Simulation summary

According to r2SCAN shifted to the HSE06 gap, BaSi2O5 [C2/c] has a real part of the refractive index for E ∥ b at 589 nm of 1.60, a refractive index (589 nm, nearly ⊥ bc plane) of 1.61 and a 589 nm refractive index for polarization 3° off the c-axis of 1.63. Experiment gives BaSi2O5 (sanbornite (β, orthorhombic), Pnma) a refractive index of 1.617 (at 589 nm, single value for biaxial crystal). At the r2SCAN+rVV10 shifted to the HSE06 gap level, LiTlTmCl5 [C2/c, #15] shows a 589 nm refractive index for polarization 14° off the c-axis of 1.78, a real part of the refractive index for E ∥ b at 589 nm of 1.84 and a refractive index at 589 nm for light polarized at 35° to a of 1.85. According to r2SCAN+rVV10 shifted to the HSE06 gap, LiPaI4 [C2/m, #12] has a 589 nm refractive index for polarization 50° off the c-axis of 2.25, a refractive index at 589 nm for light polarized at 20° to a of 2.31 and a real part of the refractive index for E ∥ b at 589 nm of 2.37. At the r2SCAN+rVV10 shifted to the HSE06 gap level, CsNbOCl4 [C2, #5] shows a real part of the refractive index for E ∥ b at 589 nm of 1.91, a 589 nm refractive index for polarization 43° off the c-axis of 2.02 and a refractive index at 589 nm for light polarized at 21° to a of 2.06. According to r2SCAN+rVV10 shifted to the HSE06 gap, Cs8OCl3F3 [R-3m, #166] has an ordinary refractive index at 589 nm of 1.68 and a real part of the refractive index for E ∥ c at 589 nm of 1.67. According to r2SCAN+rVV10 shifted to the HSE06 gap, NaTlNpCl5 [C2/c] has a 589 nm refractive index for polarization 3° off the c-axis of 1.73, a real part of the refractive index for E ∥ b at 589 nm of 1.76 and a refractive index (589 nm, nearly ⊥ bc plane) of 1.78. At the r2SCAN+rVV10 shifted to the HSE06 gap level, PbBi2Te2S2 [R-3m] shows an ordinary refractive index at 589 nm of 5.95 and a real part of the refractive index for E ∥ c at 589 nm of 4.76. At the r2SCAN shifted to the HSE06 gap level, Rb2IrO2F4 [C2/m] shows a RI at 589 nm (vibration direction 47° from b) of 1.52, a RI at 589 nm (vibration direction 46° from b) of 1.82 and a refractive index at 589 nm for light polarized at 35° to a of 2.49. According to r2SCAN+U shifted to the HSE06 gap, Na3Y2CrO6 [C2/m, #12] has an index of refraction at 589 nm for light polarized perpendicular to the ab-plane of 1.79, a refractive index at 589 nm for light polarized along a of 1.89 and a real part of the refractive index for E ∥ b at 589 nm of 1.89. According to r2SCAN+U shifted to the HSE06 gap, Li8Mn4O11 [P1, #1] has a RI at 589 nm (vibration direction 19° from b) of 2.10, a refractive index at 589 nm for light polarized at 9° to a of 2.24 and a principal refractive index at 589 nm (axis nearly normal to the ab plane) of 2.27. At the r2SCAN+U shifted to the HSE06 gap level, Sr2CrZrO6 [I4/m, #87] shows an ordinary refractive index at 589 nm of 2.35 and a real part of the refractive index for E ∥ c at 589 nm of 2.12. At the r2SCAN shifted to the HSE06 gap level, alpha-MgSO4 shows a refractive index at 589 nm for light polarized along a of 1.60, a real part of the refractive index for E ∥ b at 589 nm of 1.61 and a real part of the refractive index for E ∥ c at 589 nm of 1.62. When it is measured, the refractive index is 1.56 (orthorhombic, at 589 nm, single value). According to r2SCAN shifted to the HSE06 gap, Rb2Li3GaO4 [Ibam] has a refractive index at 589 nm for light polarized along a of 1.70, a real part of the refractive index for E ∥ b at 589 nm of 1.71 and a real part of the refractive index for E ∥ c at 589 nm of 1.71. At the r2SCAN+rVV10 shifted to the HSE06 gap level, C6H14N4O8S2 [Cc, #9] shows a principal refractive index at 589 nm (axis nearly normal to the ab plane) of 1.60, a refractive index at 589 nm for light polarized at 3° to a of 1.79 and a real part of the refractive index for E ∥ b at 589 nm of 1.81. At the r2SCAN+rVV10 shifted to the HSE06 gap level, Te2S3Cl [P-1] shows a refractive index at 589 nm for light polarized at 26° to a of 3.01, a RI at 589 nm (vibration direction 45° from b) of 4.15 and a RI at 589 nm (vibration direction 47° from b) of 5.31. At the r2SCAN+rVV10 shifted to the HSE06 gap level, Ba2HgSbP [P21/m, #11] shows a real part of the refractive index for E ∥ b at 589 nm of 3.44, a refractive index at 589 nm for light polarized at 53° to a of 3.60 and a 589 nm refractive index for polarization 36° off the c-axis of 3.69.